Calculated properties

| Crystal | Space group | Theory | Result |
|---|---|---|---|
| Ge5C | P21 | optB88-vdW | D(E) averaged from about 0.4 eV below to about 0.4 eV above E$_{F}$ 0.332 states/eV per atom |
| KRb3H4Po4 | Imm2 | LDA | D(E) averaged from about 0.4 eV below to about 0.4 eV above E$_{F}$ 0.412 states/eV per atom |
| PbSi$_{2}$CGe$_{2}$ | Cm | r2SCAN | D(E) averaged from about 0.4 eV below to about 0.4 eV above E$_{F}$ 0.055 states/eV per atom |
| HfNbSn | Fmm2 | AM05 | D(E) averaged from about 0.4 eV below to about 0.4 eV above E$_{F}$ 0.798 states/eV per atom |
| Ti$_{3}$Ru$_{2}$PtFe$_{3}$Al$_{3}$ | Imm2 | PBEsol | D(E) averaged from about 0.4 eV below to about 0.4 eV above E$_{F}$ 0.755 states/eV per atom; G$_{Hill}$ 111.0 GPa; Hill Young's modulus E$_{H}$ 284.3 GPa; maximum zone-centre phonon frequency ω$_{max}$ of the modelled cell 370.4 cm^-1; ΔH$_{mix}$ relative to TiRuFeAl (F$\bar{4}$3m) and TiPtFeAl (F$\bar{4}$3m) -55.56 meV per atom; ν$_{H}$ 0.280 |
| Sc$_{2}$BiTe (scandium bismuth telluride) | C2/m | PBEsol | D(E) averaged from about 0.4 eV below to about 0.4 eV above E$_{F}$ 0.563 states/eV per atom |
| Y$_{3}$GeTe$_{2}$ | C2/m | HSE06 | D(E) averaged from about 0.4 eV below to about 0.4 eV above E$_{F}$ 0.288 states/eV per atom |
| Pt4Ag | C2/m | optB88-vdW | D(E) averaged from about 0.4 eV below to about 0.4 eV above E$_{F}$ 1.189 states/eV per atom |
| MnAl$_{4}$ intermetallic | Im$\bar{3}$m | HSE06 | D(E) averaged from about 0.4 eV below to about 0.4 eV above E$_{F}$ 0.234 states/eV per atom; maximum zone-centre phonon frequency ω$_{max}$ of the modelled cell 416.4 cm^-1; largest local spin magnetic moment μ$_{spin}$ 2.859 Bohr magnetons |
| LaZnGe (lanthanum zinc germanide) | P$\bar{6}$m2 | OFR2 | D(E) averaged from about 0.4 eV below to about 0.4 eV above E$_{F}$ 0.605 states/eV per atom |
| VWP$_{2}$ (vanadium tungsten phosphide) | P$\bar{3}$m1 | LDA | D(E) averaged from about 0.4 eV below to about 0.4 eV above E$_{F}$ 0.449 states/eV per atom |
| Ca$_{2}$Cu$_{2}$Ga intermetallic | C2/m | LDA | D(E) averaged from about 0.4 eV below to about 0.4 eV above E$_{F}$ 0.529 states/eV per atom |